Computed values

G0W0 from r²SCAN gives B-niobium pentoxide a complexity factor of the electrons by G0W0 of 3.1, an electron mass by G0W0, in the lightest direction of 0.58 mₑ, an electron mass by G0W0, in the heaviest direction of 3.22 mₑ, an assured complexity factor of the electrons by G0W0 of 3.1 and an assured density-of-states mass of the electrons by G0W0 of 2.67 mₑ.